Calculated properties

tetragonal NiHf2N2 (I4/mmm) by DFT (r2SCAN) -> net moment 0.00 μB per atom
Cu5C2S (P-1) by DFT (r2SCAN) -> net moment 0.00 μB per atom
orthorhombic La3MnFe2C6 (Amm2) by DFT (r2SCAN) -> net moment 0.00 μB per atom
monoclinic ScAs3Se6 (Cm) by r2SCAN+rVV10 -> net moment 0.00 μB per atom
trigonal ScMg2Si2 (P-3m1) by DFT (r2SCAN) -> net moment 0.00 μB per atom
tetragonal FeNiAl2 (P4/mmm) by DFT (r2SCAN) -> net moment 0.00 μB per atom
tetragonal SrRu2SiBi2 (P4/nmm) by DFT (r2SCAN) (remark: the magnetic order is undecided) -> net moment 0.03 μB per atom
orthorhombic TiMnH (Pmma) by DFT (r2SCAN) -> net moment 0.44 μB per atom
FeRhO3 (P63/mmc) by r2SCAN+U (remark: the magnetic order is undecided) -> net moment 0.33 μB per atom
antifluorite Li2S (Fm-3m) by DFT (r2SCAN) -> net moment 0.00 μB per atom
rhombohedral Zn3InN3 (R3m) by DFT (r2SCAN) -> net moment 0.00 μB per atom
hexagonal Zr6SnSi2 (P-62m) by DFT (r2SCAN) -> net moment 0.00 μB per atom